Computed values

Calculations on polar orthorhombic (Pca21) ZrO2 with uncompensated vacancies on 1.56% of the O sites (clamped to the polar phase's (111) plane at +2% biaxial strain, in its own lowest orientation, Zr32O63 cell) with r2SCAN (remark: not checked against measurements) yield an energy relative to the polar Pca21 film of 0.0 meV per formula unit.

Calculations on the one-electron reduction of aqueous [Cu(C₄H₄O₅)(H₂O)₅] to [Cu(C₄H₄O₅)(H₂O)₃]⁻ and 2 H₂O (ligand, in any protonation state: L-malate) with ωB97M-V/SMD//B3LYP-D4 with no outer waters and a literature proton hydration energy (remark: this method missed its lab check; the method's mean absolute error on like measurements is 0.49 V) yield a standard reduction potential vs SHE of 0.28 V.

Calculations on an O atom (bonded to 3 In and 1 Ga at 1.94 to 2.31 Å) in amorphous In-Ga oxide (In:Ga = 2:1) (defect-free, quenched sample 8) with HSE06 on r2SCAN geometries (remark: such values missed their lab check; a learned potential made the glass) yield a quadrupole coupling C_Q of ¹⁷O of 2.85 MHz.

With r2SCAN with a full core hole, we obtain for an O atom (neighbours Zn at 1.91 Å (which has 4 O), Ga at 1.94 Å (5 O), Ga at 1.97 Å (5 O), Zn at 2.25 Å (5 O)) in amorphous mixed oxide of indium, gallium and zinc in the atomic proportions 2:1:2 (defect-free, melt-quenched sample 6, broadened by 1 eV, energy scale aligned to the experimental peak of ZnO) (remark: such values missed their lab check; a learned potential made the glass) an onset of the O K-edge absorption (where the cross-section reaches 0.25 Mb) of 532.54 eV, a centroid of the O K-edge absorption (over 528 to 548 eV) of 539.13 eV, a peak energy of the O K-edge absorption (1st of 2 peaks) of 534.2 eV and a peak energy of the O K-edge absorption (2nd of 2 peaks) of 540.7 eV.

Calculations on a C atom (in C5H7O2; bonded to 3 H and C; one of 2 alike) of reacted acetylacetone (enol) (split into C5H7O2 (on C and Si) and H (on C)) on bare 4H-SiC(11-20) (coverage 0.93 per nm²) with r2SCAN ΔSCF on r2SCAN+rVV10 geometries (remark: other products may be lower) yield a core-level C 1s binding energy (from the vacuum level of the adsorbate-free surface, calibrated to one measured line) of 289.94 eV, a core-level C 1s binding-energy shift (relative to the substrate's own line) of 2.13 eV, an initial-state part of the C 1s shift (relative to the substrate's own line) of 0.25 eV and a final-state (screening) part of the C 1s shift (relative to the substrate's own line) of 1.88 eV.

With r2SCAN, we obtain for Mg at the Σ9 (114)[1-10] symmetric tilt grain boundary in fcc Rh (substituting for Rh, 3.26 solute atoms per nm²) a shortest Mg-Mg distance of 2.69 Å, a shortest Mg-Rh distance of 2.75 Å, a Bader charge of the Mg solute of 1.59 e and an expansion normal to the boundary, relative to the clean one of 0.09 Å.

Calculations on the reaction Ru(CH2CHCHCH2)(PhEt)* → Ru(cyclo[C(CHCH3)CHCHCHCHCH])(CH2CHCHCH2)* + H* on Ru(0001) precovered with 10.1 H per nm² (1.59 nm² cell, PhEt: ethylbenzene) with RPBE//rev-vdW-DF2 (remark: an adsorbate's ring lies on the surface, and has nearly left its metal; the search may have missed a lower arrangement of the layer) yield an activation barrier from the adsorbed reactant of 0.73 eV.

With rev-vdW-DF2, we obtain for the band of the symmetric C-H stretch of CH3 bonded to O (2 modes per cell) at the reacting site after the step O-Hf(OMe)3* → O-HfH(OMe)2* + H2C=O (earlier: Hf(OMe)4 monomer binds at O-H and loses OMe as MeOH) on (101) surface of α-cristobalite SiO₂ with 4.9 Q³ silanols/nm² (1.6 nm² surface cell) (remark: not checked against measurements; the product may have lower forms) an infrared intensity (per cell, field normal to the surface) of 18 km/mol.

With LDA on r2SCAN+rVV10 geometries, we obtain for an unsupported (111) nanosheet comprising 5 cationic layers of c-HfO₂ (Fm-3m) (HF coverage of 1 per 44 Å² on each side) (remark: not checked against measurements) an energy of the crystal that it was cut from relative to the bulk monoclinic (P21/c) phase of 166.0 meV per cation.

Calculations on the gas-phase conversion of Ru(CH₃O)F₄ to Ru(CH₃O)₂F₃ via protonolysis by CH₃OH with release of HF with ωB97M-V//ωB97X-D3(BJ) (remark: this method missed its lab check on transition metals' reaction enthalpies; a ground state's spin is unsure) yield a reaction enthalpy at 298 K of -24.4 kJ/mol, a Gibbs energy of reaction at 100 °C and 1 bar of -10.7 kJ/mol, a Gibbs energy of reaction at 200 °C and 1 bar of -7.1 kJ/mol, a Gibbs energy of reaction at 300 °C and 1 bar of -3.6 kJ/mol and a Gibbs energy of reaction at 400 °C and 1 bar of -0.3 kJ/mol.

Calculations on Cu on Al's site in α-Al2O3 (space group R-3c) (net spin 2 μB at charge 0 and 1 μB at charge -1) with HISS yield a mass-weighted displacement ΔQ between the charge states (0/-1) of 1.49 amu^½ Å and a largest displacement of an atom between the charge states (0/-1) of 0.11 Å.

Calculations on a single Br atom adsorbed on a suspended 2H-MoSe₂ monolayer with rev-vdW-DF2 (remark: not checked against measurements) yield a formation energy when neutral (from solid Br) of 0.59 eV.

With HSE06, we obtain for a substitutional Hf impurity at the La site adjacent to an O-site vacancy in hexagonal La₂O₃ (charge -2, spin 3/2, on the O site with 4 La at a mean 2.39 Å, about C3v symmetry, nucleus: O with 4 La at 2.35 to 2.42 Å, 2.39 Å from the atom with the most spin, mean of 6 alike) (remark: the ground state is unsure) an isotropic ¹⁷O hyperfine coupling a of -0.51 MHz, an axial ¹⁷O hyperfine coupling b (A∥ = a + 2b) of -0.71 MHz, a quadrupole coupling eQVzz/h of ¹⁷O of 0.63 MHz, a field-gradient asymmetry η of 0.32, a net spin on the atom (in its Voronoi cell) of 0.050 electrons and a net p spin on the atom (in its PAW sphere) of 0.010 electrons.

With r2SCAN with HSE06 band edges, we obtain for a substitutional Br impurity at the S site in zinc-blende ZnS (space group F4̄3m, No. 216) (best-case growth conditions for incorporation, μ_Br = -1.57 eV and μ_S = -1.97 eV with the elemental standard states as zero) (remark: not checked against measurements) a formation energy with Fermi level at valence band top (charge +1) of -1.44 eV, a formation energy with Fermi level at valence band top (charge -1) of 5.73 eV and a formation energy with Fermi level in mid gap of 0.25 eV.

With r2SCAN with half a core hole, we obtain for an O atom (neighbours Ga at 1.84 Å (which has 4 O), Ga at 1.94 Å (5 O), Zn at 2.03 Å (5 O), Zn at 2.15 Å (5 O)) in amorphous Ga-Zn-O with Ga:Zn = 2:1 (defect-free, melt-quenched sample 2, broadened by 1 eV, energy scale aligned to the experimental peak of ZnO) (remark: not checked against measurements; a learned potential made the glass) a peak cross-section of the O K-edge absorption (1st of 3 peaks) of 1.04 Mb, a peak cross-section of the O K-edge absorption (2nd of 3 peaks) of 0.98 Mb and a peak cross-section of the O K-edge absorption (3rd of 3 peaks) of 0.97 Mb.

With TASK on r2SCAN geometries, we obtain for Pmc21 MgZnO₂ doped with 2.6×10^21 cm^-3 H on O sites (6.25% substitution) (ordered alloy, periodic array of neutral dopants, site beside 2 Mg and 2 Zn, at the undoped r2SCAN lattice, site symmetry m, no spin-orbit coupling) (remark: not checked against measurements; another form is close in energy, and other methods may prefer it) a band velocity relative to the undoped band's (corrected for the array's band folding, at the Fermi surface) of 0.85, a spectral weight kept by the unfolded band (at the Fermi surface) of 79 %, a share of the band on H (at the Fermi surface) of 1.4 % and a share of the band on the replaced atom before doping (at the Fermi surface) of 3.5 %.

Calculations on a substitutional Zn impurity at the Ga site adjacent to H at an interstitial site in zinc-blende GaP (space group F4̄3m, No. 216) (ground-state configuration in each charge state) with r2SCAN (remark: the pair may not be bound; not checked against measurements) yield a transition level above valence band (0/-2) of 1.67 eV, a pressure coefficient of the transition level's height above the valence band (0/-2) of -20 meV/GPa and a pressure coefficient of the transition level's depth below the conduction band (0/-2) of 1 meV/GPa.

With r2SCAN, we obtain for R3m InGaZnO₄ with 25% of the Zn atoms replaced by Ti (3.1×10²¹ cm⁻³) (Ga and Zn ordered into separate layers, periodic C_1h impurity centers in the neutral charge state, lattice vectors from r2SCAN before doping, SOC off) (remark: not checked against measurements; another form is close in energy, and other methods may prefer it) a Fermi level above the conduction band edge (undoped host with as many electrons in jellium) of 1.997 eV.

With r2SCAN+rVV10, we obtain for the etch step SOCl2(g) → Cl (on 1 Ga) + SOCl (on 1 Ga and 1 N) (SOCl2 breaking its S-Cl bond) on unpassivated GaN(101̄0) surface (cell area 0.99 nm²) (remark: a lower product lies off this path) a zero-point correction to the reaction energy (from the separated reactants to the product) of 0.04 eV.

With LC-ωPBE-D3(BJ)/SMD//B3LYP-D4 with no outer waters, we obtain for the aqueous equilibrium [Hf(C2O4)2(OH)2(H2O)]²⁻ + C2H2O4 ⇌ [Hf(C2O4)3(H2O)2]²⁻ + H2O (ligand, in any protonation state: oxalate) (remark: not checked against measurements, and ωB97M-V/SMD's mean absolute error on binding constants is 9.3 log units) a log10 of the equilibrium constant at 25 °C of 14.3.

Calculations on a substitutional Sr impurity at the Hf site adjacent to a substitutional Ta impurity at the Hf site in ordered Hf₀.₅Zr₀.₅O₂ (space group Pc, No. 7) (polar orthorhombic phase, Hf and Zr in alternate (001) planes, charge -2, spin 1/2, about C1 symmetry, nucleus: Zr with 7 O at 2.07 to 2.23 Å, 3.44 Å from the atom with the most spin) with DD-PBE0 on HSE06 geometries yield a net spin on the atom (in its Voronoi cell) of 0.012 electrons.

Calculations on the removal of one surface atom as H2O(g) on initially bare a-InGaZnO₄ with 3.4 HF adsorbed per nm² (1.16 nm² supercell) with HSE06//r2SCAN+rVV10 (remark: not checked against measurements; a rebuilt layer, which a real surface needn't reach; an upper bound; one patch of a glass that a learned potential made) yield a removal energy (at the easiest site found, with any ligands taken from the surface) of 1.97 eV.

Calculations on interstitial C near the interface of nitrided SiO2 on the polar faces of 4H-SiC (0.6 Å into the amorphous SiO2 from interface 2, the C face, (000-1), of 4H-SiC against nitrided SiO2, bonded to 1 N + 1 O + 1 Si at charge +2, bonded to 1 N + 1 O + 2 Si at charge -2) with HSE06 (remark: one site in one model) yield a net spin moment (charge state -2) of 0.00 μB, a length of the C atom's shortest bond, to O (charge state -2) of 1.391 Å and an intrinsic atomic orbital (IAO) charge of the C atom (charge state -2) of -0.14 e.

With r2SCAN+rVV10//rev-vdW-DF2, we obtain for MoBr₄* on CH₃-precovered Si-terminated t-MoSi₂(112) (6.5 CH₃ per nm²) (supercell area of 1.24 nm²) (remark: the same calculation in rev-vdW-DF2 missed its lab check on clean surfaces; the surface itself rearranges; the layer rearranges into a higher form than its reference, and a lower one may exist; an adsorbed state may be short-lived; the layer has a lower arrangement that the search missed; may include a further rebuilding of the surface) an adsorption energy (negative if bound) of -0.12 eV.